Computed values

ScAu, film with its surfaces parallel to the (110) planes, about 14 Å thick, with Ti for the outermost Sc by DFT (PBEsol) → WF 4.1 eV
BaSr3Cu2 [C2/m], (110) surface, 12.5 Å film by vdW-DF2 → WF 2.9 eV
ScPdIn2 [Cmcm], (001) surface, 3.6 Å film by DFT (r2SCAN) → WF 3.9 eV
MoNi8(100) surface [I4/mmm], 7.4 Å film by DFT (PBEsol) → WF 4.9 eV
V5GaAl2(100) surface [I4/mmm], 5.5 Å film by r2SCAN+SOC → WF 4.6 eV
Y3Pd2(100) surface [P4/mbm], 11.5 Å film by optB88-vdW → WF 3.5 eV
SmRuGe [P4/nmm], (100) surface, 8.5 Å film by DFT (PBEsol) → WF 3.5 eV
LaHfNbN3(100) surface [P21/m], 5.6 Å film by vdW-DF-C09 → WF 2.3 eV
VWMoGe6(100) surface [Fmm2], 9.3 Å film by DFT (PBEsol) → WF 4.4 eV
Ag3Zn4Al4(100) surface [P-1], 4.7 Å film by DFT (r2SCAN) → WF 4.3 eV
SrIn5(10-10) surface [P6/mmm], 9.0 Å film by DFT (r2SCAN) → WF 3.9 eV
Hf2Au3(101) surface [P4/nmm], 10.2 Å film by DFT (PBEsol) → WF 4.0 eV
NiAlNO [P4/nmm], (101) surface, 12.5 Å film by DFT (PBEsol) → WF 4.2 eV
BaMg2Zn2Ge2(11-20) surface [R-3m], 11.2 Å film by DFT (PBEsol) → WF 3.4 eV
YCoAl2, film with its surfaces parallel to the (001) planes, about 14 Å thick, with Ge for the outermost Al by HISS → WF 4.3 eV
SrPd2Al(010) surface [Pmmn], 6.9 Å film by DFT (r2SCAN) → WF 3.5 eV
Y2ScGe2 [P4/mbm], (101) surface, 9.1 Å film by vdW-DF3-opt1 → WF 3.5 eV
Mg4Au2Sn [R-3m], (10-11) surface, 11.9 Å film by r2SCAN+SOC → WF 3.7 eV
Sr4RhAg2(110) surface [C2/m], 8.8 Å film by HSE12 → WF 2.4 eV
AgSnBi(100) surface [I4mm], 6.7 Å film by hybrid DFT (HSE06) → WF 4.1 eV
TiW2(001) surface [I4/mmm], 19.0 Å film by WC → WF 4.1 eV
Rh4InSn6(001) surface [I-42m], 14.5 Å film by HISS → WF 4.8 eV
Ir6Al2B, film with its surfaces parallel to the (111) planes, about 9 Å thick (on the ordered crystal's own axes), with Ga for the outermost Al by MS-PBEl → WF 5.3 eV
NiCuAl(110) surface [I4mm], 6.2 Å film by DFT (r2SCAN) → WF 4.8 eV
La2RhPtP2(11-20) surface [P-6m2], 4.1 Å film by GAM → WF 3.5 eV
SrMnNiAs2(100) surface [I-4m2], 4.0 Å film by DFT (LDA) → WF 4.4 eV
Ni4Zn(101) surface [I4/m], 8.9 Å film by DFT (r2SCAN) → WF 4.3 eV
TiNbAlN(11-20) surface [P-6m2], 7.5 Å film by GAM → WF 3.4 eV
Ta4Rh5In [P4/mmm], (110) surface, 8.1 Å film by r2SCAN+rVV10+SOC → WF 4.6 eV
Ta2Rh2In(001) surface [I4/mmm], 8.4 Å film by DFT (LDA) → WF 4.1 eV
W2IrPt(110) surface [P4/mmm], 3.9 Å film by HSE12s → WF 4.7 eV
Li2IrSi3 [P63/mmc], (10-10) surface, 4.3 Å film by hybrid DFT (HSE06) → WF 4.2 eV